Calculations on popovite (Cu₅O₂(AsO₄)₂) with r²SCAN+U yield a calculated density of 5.30 g cm⁻³ and an E_hull (compound itself excluded from the hull) of 8 meV atom⁻¹.

Calculations on Lu₆WO₁₂ (space group #148) with a search for hops corrected in HSE06 (with a learned potential, which alone relaxed some or all structures) (remark: here with no correction for the supercell's size) yield an O vacancy migration barrier along the lowest-energy path (HSE06) of 1.04 eV.

With PBE0, we obtain for itsiite (Ba₂CaSi₄B₂O₁₄) a calculated bandgap of 7.41 eV.

Measurements on Gd2Mo3O12 (phase not stated) find a density of 4.6 g/cm³. With DFT-r2SCAN, we obtain for Gd2Mo3O12 (space group P-421m) a calculated density of 4.47 g cm⁻³, an E_hull (compound itself excluded from the hull) of 10 meV atom⁻¹ and a cohesive energy Ec of 6.16 eV atom⁻¹.

Calculations on V₆IrAl (space group #200) with DFT-r2SCAN yield a resistivity–mean free path product of 14.3 10⁻¹⁶ Ω m², a minimum ρλ over the transport axes of 14.3 10⁻¹⁶ Ω m², a product of bulk resistivity and mean free path along the least favourable axis of 14.3 10⁻¹⁶ Ω m² and a spin polarization of the current (negative for minority spin) of 0.00 %.

Calculations on CeCu₄Al₂ (space group #62) with DFT-r2SCAN yield a calculated density of 6.90 g cm⁻³, a cohesive energy Ec of 4.15 eV atom⁻¹ and a Fermi-level density of states of 0.536 per eV per atom.

With DFT-r2SCAN, we obtain for PmCu₃ (space group #194) (remark: 4f moments left out) a net magnetization of 0.00 μ_B/atom.

Calculations on Ru₅ZnGe₄ (space group #123) with DFT-r2SCAN yield a volume of 13.6 Å^3/atom.

Calculations on Cs₂Hf₂O₅ (space group #12) with DFT-r2SCAN yield a net magnetization of 0.00 μ_B/atom.

Calculations on Co₁₄Al(2 1 0) (space group #136) with DFT-r2SCAN yield a surface energy σ of 2.34 J m⁻².

Calculations on GaAlSb2 (space group R3m) (carriers: electrons) with DFT-HSE06 yield a smallest principal electron effective mass (HSE06) of 0.07 mₑ, a HSE06 electron effective mass along the heaviest direction of 0.12 mₑ, an assured conduction-band density of states effective mass at the HSE06 level of 0.08 mₑ, an n-type Fermi surface complexity factor Nv*K* from HSE06 of 0.9, an assured electron complexity factor (HSE06) of 0.9 and a minimum vertical separation between the two lowest conduction bands near the CBM (HSE06) of 0.95 eV.

Calculations on Ti₁₆Cu₃₂H (space group #42) (no spin) with DFT-r2SCAN yield a volume of 12.8 Å^3/atom.

Calculations on Nb₄CrSi₃(1 1 0) (space group #140) with DFT-r2SCAN yield a surface energy σ of 2.44 J m⁻².

When Bi2O3 (P21/c) is measured, the formation enthalpy is -570.7 kJ/mol (298 K). With HSEsol, we obtain for bismuth trioxide (space group #114) an E_f of -1.16 eV atom⁻¹.

With r²SCAN+U+rVV10, we obtain for MgMn2SnO6 (space group R3) an E_f of -2.18 eV atom⁻¹.

With DFT-r2SCAN, we obtain for L12 ScGa₃ an E_f of -0.51 eV atom⁻¹.

Calculations on magnesium chromate(VI) (space group #12) with r²SCAN, of the electrons alone, at long wavelengths yield a birefringence Δn of 0.053 and a refractive index of 1.838.

With DFT-r2SCAN, we obtain for sodium metaphosphate (space group #2) a calculated bandgap of 6.03 eV.

With the study of doping limits (r²SCAN+rVV10, against HSE06's band edges), we obtain for Cu₂CdSnTe₂S₂ (space group #42) an n-type doping limit below the conduction band minimum of 0.159 eV and a p-type Fermi level limit above Ev of -0.11 eV.

With r²SCAN+U, we obtain for caesium hexafluoromanganate(IV) (space group #225) a calculated bandgap of 3.99 eV.

Calculations on Ti₄GeN₃(101̄2) (space group #194) with r²SCAN+rVV10 yield a surface energy σ of 2.23 J m⁻².

Calculations on hafnium carbodiimide (space group #60) with DFT-r2SCAN yield a calculated density of 3.80 g cm⁻³, an E_hull (compound itself excluded from the hull) of 24 meV atom⁻¹ and a cohesive energy Ec of 6.46 eV atom⁻¹.

Calculations on Ir₃Al₅(1 1 1) (space group #15) with DFT-r2SCAN yield a surface energy σ of 1.64 J m⁻².

With RPBE against the same mixture relaxed again, we obtain for BaPd₂P₄ (space group #139) (compare: mixture) an E_RPBE(compound) − E_RPBE(competing-phase mixture) of 22 meV atom⁻¹.

Calculations on the (001) surface of HfTaN (space group P4/nmm) with DFT-PBEsol yield a surface energy σ of 1.99 J m⁻².

Calculations on Li₂Sn₂S₃(0 1 0) (space group #15) with r²SCAN+rVV10 yield a surface energy σ of 0.39 J m⁻².

Experimentally, Sb2Te3 (phase not stated) has a band gap of 0.3 eV (thermal gap, slowly crystallized samples; zero gap also reported). With G0W0 with spin-orbit coupling, we obtain for antimony tritelluride (space group #12) a calculated bandgap of 0.43 eV.

Calculations on a neutral vacancy on the O sublattice in alpha-potassium lutetium double tungstate with DFT-r2SCAN yield a net moment change per monovacancy (ΔM_vac) of 0.00 μB.

With r²SCAN+rVV10, we obtain for AgInTeSe(1 1 1̄) (space group #9) a surface energy σ of 0.42 J m⁻².

With r²SCAN+rVV10, we obtain for a neutral vacancy on the Zn sublattice in HgZn₂Se₃ (space group #9) a net moment change per monovacancy (ΔM_vac) of 0.00 μB.

Calculations on the (013) surface of Ho2WO6 (space group P2/c) with DFT-r2SCAN (remark: 4f levels left out) yield a VBM depth below vacuum of 6.63 eV.

Calculations on Sc₃BO₆ (space group #36) with r²SCAN+rVV10 yield an E_f of -3.57 eV atom⁻¹.